Computed values

Within LDA, Ta5CN4 (R-3m) (remark: doubtful) is found to have a N(E) within ~0.2 eV of E_F of 0.409 states/eV per atom. SnPb₂S₃ (Pmmn, orthorhombic) was studied in HISS, where its mean atomic volume equals 26.8 Å³/atom. Ti2AsPSe8 (C2/m) (-3.6% biaxial strain in the (001) plane, other dimensions held) was studied in HSE06+D3(BJ), where its N(E) within ~0.4 eV of E_F equals 0.231 states/eV per atom. Within optPBE-vdW, In₂SiSTe₂ (P3m1, trigonal) is found to have a formation energy of -0.17 eV per atom. Zn₅RuSc (P4/mmm, tetragonal) ((001)-plane biaxial strain: +2.4%) was studied in r2SCAN (remark: doubtful), where its maximum first-shell bond length around scandium equals 3.142 Å. MoSnNa₂N₄ (I-4, tetragonal) was studied in PET-OMat-S (machine-learned potential), where its c44 equals 49.95 GPa, its polycrystalline Poisson's ratio ν (Hill average) equals 0.282, its polycrystalline P-wave velocity equals 5.241 km/s, its transverse wave speed c_T in a polycrystalline solid equals 2.886 km/s and its Debye temperature Θ_D from the average sound velocity equals 381.2 K. ZnPd₃O₆ (Cmmm, orthorhombic) was studied in mBJ, where its median energy of optical transitions equals 3.389 eV. Rh₂USi₂ (I4/mmm, tetragonal) was studied in PBEsol+SOC, where its total magnetic moment per atom equals 0.00 μB/atom. Within HSE06+D3, GeSe₂ (P2₁/c, monoclinic) is found to have a calculated minimum direct energy gap of 2.716 eV. Zr₃Hf₂N₄ (P-3m1, trigonal) (at a pressure of 3 GPa) was studied in PBEsol, where its mean atomic volume equals 12.7 Å³/atom. Within MACE-MPA-0+D3(BJ) (machine-learned potential), CsRbI2O6 (Pm) is found to have a shear modulus (VRH average) of 15.47 GPa, a Young's modulus (Voigt–Reuss–Hill average) of 38.27 GPa, a polycrystalline Poisson's ratio ν (Hill average) of 0.237, a polycrystalline P-wave velocity of 3.074 km/s, a transverse wave speed c_T in a polycrystalline solid of 1.806 km/s and a Debye temperature Θ_D from the average sound velocity of 220.0 K. Within WC, ZnCdTe₂ (P3m1, trigonal) is found to have a calculated energy gap of 0.59 eV.